Computed values

HISS gives interstitial N in β-Si3N4 [P63/m] (net spin 0 μB at charge -1 and 1 μB at charge -2, in a metastable form at charge -1) (remark: one charge is never the lowest (negative U); such values missed their lab check) a relaxation energy in charge state -1, from the equilibrium geometry of charge state -2 of 2.69 eV, a S (q = -1, from the q = -2 geometry) of 51, an effective phonon energy at charge -1, -1/-2 configuration coordinate of 50 meV, an effective phonon energy at charge -2, -1/-2 configuration coordinate of 62 meV and a PL band width W(0 K) for hole capture by the -2 state of 0.68 eV.
r2SCAN gives a missing O atom in corundum (aluminum oxide) (net spin 0 μB at charge 0 and 1 μB at charge -1) (remark: one charge is never the lowest (negative U); such values missed their lab check) a relaxation energy in charge state 0, from the equilibrium geometry of charge state -1 of 1.83 eV, a S (q = 0, from the q = -1 geometry) of 40, an effective phonon energy at charge 0, 0/-1 configuration coordinate of 39 meV, an effective phonon energy at charge -1, 0/-1 configuration coordinate of 36 meV and a PL band width W(0 K) for hole capture by the -1 state of 0.72 eV.
DD-r²SCAN gives a pair made of a lattice vacancy and an O interstitial defect in diamond cubic silicon [Fd3̄m, no. 227] (net spin 1 μB at charge +1 and 0 μB at charge 0) (remark: a lower electronic state was found; from an extrapolated curve; such values missed their lab check) a relaxation energy in charge state +1, from the equilibrium geometry of charge state 0 of 0.51 eV and a S (q = +1, from the q = 0 geometry) of 31.
r2SCAN predicts that substitutional As on the Hf site in monoclinic hafnia [P2₁/c, no. 14] (net spin 1 μB at charge -2 and 0 μB at charge -3) (remark: one charge is never the lowest (negative U); the same atoms are lower as another defect; such values missed their lab check) has a relaxation energy in charge state -2, from the equilibrium geometry of charge state -3 of 1.16 eV, a S (q = -2, from the q = -3 geometry) of 40, an effective phonon energy at charge -2, -2/-3 configuration coordinate of 24 meV, a relaxation energy in charge state -3, from the equilibrium geometry of charge state -2 of 1.05 eV, a S (q = -3, from the q = -2 geometry) of 32 and an effective phonon energy at charge -3, -2/-3 configuration coordinate of 27 meV.
HSE06 gives substitutional Ag on the Ga site in monoclinic IGZO [P2/m, no. 10] (with its cations ordered, net spin 1 μB at charge +1 and 0 μB at charge 0) (remark: from an extrapolated curve; such values missed their lab check) a relaxation energy in charge state +1, from the equilibrium geometry of charge state 0 of 0.73 eV and a S (q = +1, from the q = 0 geometry) of 31.
DD-r²SCAN predicts that interstitial vanadium (V, which isn't a vacancy) in zinc-blende SiGe [F-43m] (an ordered alloy, net spin 3 μB at charge +2 and 4 μB at charge +1) (remark: such values missed their lab check) has a relaxation energy in charge state +2, from the equilibrium geometry of charge state +1 of 0.01 eV, a S (q = +2, from the q = +1 geometry) of 0.60, an effective phonon energy at charge +2, +2/+1 configuration coordinate of 23 meV, a relaxation energy in charge state +1, from the equilibrium geometry of charge state +2 of 0.01 eV, a S (q = +1, from the q = +2 geometry) of 0.61 and an effective phonon energy at charge +1, +2/+1 configuration coordinate of 23 meV.
r2SCAN predicts that substitutional Tc on the Ga site in α-gallium(III) nitride (net spin 1 μB at charge +1 and 0 μB at charge 0) (remark: such values missed their lab check) has a relaxation energy in charge state +1, from the equilibrium geometry of charge state 0 of 0.45 eV, a S (q = +1, from the q = 0 geometry) of 7.8, an effective phonon energy at charge +1, +1/0 configuration coordinate of 49 meV, a relaxation energy in charge state 0, from the equilibrium geometry of charge state +1 of 0.43 eV, a S (q = 0, from the q = +1 geometry) of 7.6 and an effective phonon energy at charge 0, +1/0 configuration coordinate of 48 meV.
DD-r²SCAN predicts that Ir on Si's site in α-quartz SiO2 [P3221] (net spin 2 μB at charge +1 and 3 μB at charge 0, in a metastable form at charge +1) (remark: such values missed their lab check) has a relaxation energy in charge state +1, from the equilibrium geometry of charge state 0 of 1.28 eV, a S (q = +1, from the q = 0 geometry) of 51, an effective phonon energy at charge +1, +1/0 configuration coordinate of 20 meV, a relaxation energy in charge state 0, from the equilibrium geometry of charge state +1 of 1.40 eV, a S (q = 0, from the q = +1 geometry) of 47 and an effective phonon energy at charge 0, +1/0 configuration coordinate of 24 meV.
DD-r²SCAN gives Ge on Zr's site in monoclinic ZrO2 [P21/c] (net spin 1 μB at charge +1 and 0 μB at charge 0) (remark: from an extrapolated curve; such values missed their lab check) a relaxation energy in charge state +1, from the equilibrium geometry of charge state 0 of 1.14 eV and a S (q = +1, from the q = 0 geometry) of 28.
HSE06 predicts that O on C's site in 4H-SiC [P63mc] (on the hexagonal site of C, net spin 0 μB at charge +2 and 1 μB at charge +1) (remark: such values missed their lab check) has a relaxation energy in charge state +2, from the equilibrium geometry of charge state +1 of 0.69 eV, a S (q = +2, from the q = +1 geometry) of 17, an effective phonon energy at charge +2, +2/+1 configuration coordinate of 38 meV, a relaxation energy in charge state +1, from the equilibrium geometry of charge state +2 of 0.40 eV, a S (q = +1, from the q = +2 geometry) of 8.7 and an effective phonon energy at charge +1, +2/+1 configuration coordinate of 40 meV.
HSE06 predicts that substitutional N on the O site in monoclinic gallium(III) oxide (on the O site with 3 Ga neighbours at a mean 1.87 Å, net spin 1 μB at charge +2 and 0 μB at charge +1, in a metastable form at charge +2) (remark: one charge would lose its carrier to a band; from an extrapolated curve; such values missed their lab check) has a relaxation energy in charge state +2, from the equilibrium geometry of charge state +1 of 1.17 eV and a S (q = +2, from the q = +1 geometry) of 34.